Simulation summary

crystal, symmetry, case, theory, remark, result
ZrTi2Se6, "P-3m1, no. 164", "-3.6% uniaxial strain along [1-100], other dimensions held", HSE12s, -, "near-Fermi-level density of states (DOS, window half-width ≈ 0.2 eV) 0.063 states/eV per atom"
MgCu2VTe4, I-42m, -, PBEsol, -, "near-Fermi-level density of states (DOS, window half-width ≈ 0.2 eV) 0.429 states/eV per atom; spin polarization ratio near the Fermi energy 99.07 %; largest local magnetic moment (spin contribution) 1.282 Bohr magnetons"
HfPdAl2, "P4/mmm, no. 123", -, N12, -, "near-Fermi-level density of states (DOS, window half-width ≈ 0.2 eV) 0.412 states/eV per atom; Fermi-surface average of v_F 6.155 10⁵ m/s"
MgZrFe4, F-43m, -, r2SCAN+rVV10, "doubtful: the average over energy may be far from the value at the Fermi level itself, and can even change the other way", "near-Fermi-level density of states (DOS, window half-width ≈ 0.2 eV) 0.917 states/eV per atom"
SrGa3Al4, "P4/mmm, no. 123", -, HSE06, -, "near-Fermi-level density of states (DOS, window half-width ≈ 0.2 eV) 0.211 states/eV per atom; isotropic shear modulus μ (Hill approximation) 36.34 GPa; Young's modulus (Voigt–Reuss–Hill average) 91.09 GPa; second-order elastic constant C11 94.67 GPa; second-order elastic constant C12 35.42 GPa; second-order elastic constant C13 44.57 GPa"
HfCu3, "Pm-3m, no. 221", -, rVV10, -, "near-Fermi-level density of states (DOS, window half-width ≈ 0.2 eV) 1.024 states/eV per atom; Fermi-surface average of v_F 3.480 10⁵ m/s"
LaNiZnAl, "R3m, no. 160", -, LDA, -, "near-Fermi-level density of states (DOS, window half-width ≈ 0.2 eV) 0.772 states/eV per atom; Fermi-surface average of v_F 3.081 10⁵ m/s"
SrAgCuSi2, I-4m2, -, r2SCAN+SOC, -, "near-Fermi-level density of states (DOS, window half-width ≈ 0.2 eV) 0.303 states/eV per atom"